Simulation summary

When rhombohedral KPd₂Se₃ in R-3m, No. 166 is calculated with optB86b-vdW, the net spin moment is 0.00 μB/atom.

When triclinic Li₅Ca₉(BO₃)₇F₂ in P1, No. 1 is calculated with r²SCAN, the net spin moment is 0.00 μB/atom.

When tetragonal BaCu₂P₂ in I4/mmm, No. 139 is calculated with GGA-PBEsol, the net spin moment is 0.00 μB/atom.

We ran r²SCAN+rVV10 on CsBaAs in P4/nmm and found that its net spin moment is 0.00 μB/atom.

We ran r²SCAN on tetragonal LiMg₂Zr in P4/mmm, No. 123 (remark: the magnetic order is undecided) and found that its net spin moment is 0.23 μB/atom.

We ran r²SCAN+rVV10 on LuYBr3Cl3 in R3 and found that its net spin moment is 0.00 μB/atom.

We ran r²SCAN on tetragonal NaHg in I4/mmm, No. 139 and found that its net spin moment is 0.00 μB/atom.

When tetragonal LaPaO₄ in I4₁/amd, No. 141 is calculated with r²SCAN, the net spin moment is 0.00 μB/atom.

We ran GGA-PBEsol on MgPd2Zn in P4/mmm and found that its net spin moment is 0.00 μB/atom.

When trigonal LiPbLaCl₆ in P3, No. 143 is calculated with r²SCAN+rVV10, the net spin moment is 0.00 μB/atom.

When orthorhombic Pd₃Ag₅Cd₈ in Pmm2, No. 25 is calculated with r²SCAN, the net spin moment is 0.00 μB/atom.

When trigonal Li₃MgN in P-3m1, No. 164 is calculated with r²SCAN, the net spin moment is 0.00 μB/atom.

We ran r²SCAN on FeRuAl2 in I4/mmm and found that its net spin moment is 0.00 μB/atom.

We ran r²SCAN on rhombohedral magnesium hexafluorozirconate in R-3, No. 148 and found that its net spin moment is 0.00 μB/atom.

We ran r²SCAN+D4 on TiGe2TeF6 in Amm2 and found that its net spin moment is 0.00 μB/atom.

When triclinic NaZn₃GaO₅ in P1, No. 1 is calculated with r²SCAN, the net spin moment is 0.00 μB/atom.

When half-Heusler TiRhSb in F-43m is calculated with r²SCAN+rVV10, the net spin moment is 0.00 μB/atom.

We ran r²SCAN+rVV10 on tetragonal NaPb₂BiS₄ in P4/nmm, No. 129 and found that its net spin moment is 0.00 μB/atom.

We ran HSE06 on hexagonal magnesium cyanamide in P6₃/mmc, No. 194 and found that its net spin moment is 0.00 μB/atom.

We ran r²SCAN on half-Heusler HfIrSb and found that its net spin moment is 0.00 μB/atom.

We ran r²SCAN+rVV10 on K2BeGeS4 in I-42m and found that its net spin moment is 0.00 μB/atom.

When cubic TaTc₂Si in Fm-3m, No. 225 is calculated with r²SCAN, the net spin moment is 0.00 μB/atom.

When rhombohedral LuCuHgSe₃ in R3m, No. 160 is calculated with GGA-PBE, the net spin moment is 0.00 μB/atom.

When CaHgPb2 in P4/mmm is calculated with r²SCAN, the net spin moment is 0.00 μB/atom.